DFT results

cubic yttrium sesquioxide in Ia-3, aluminum-vacancy pair (Al<sub>Y</sub>–V<sub>O</sub>), charge -1, spin 1/2, on the Y site with 6 O at a mean 2.28 Å, about C1 symmetry, nucleus: Y with 5 O at 2.18 to 2.34 Å, 4.12 Å from the atom with the most spin by r²SCAN on HSE06 geometries (remark: hardly checked against measurements for such a metal; the orbital term is left out, and may be large; the isotropic part lacks core polarization) → isotropic HFCC of ⁸⁹Y -78.1 MHz, ⁸⁹Y uniaxial hyperfine constant (A∥ − a<sub>iso</sub>)/2 -6.10 MHz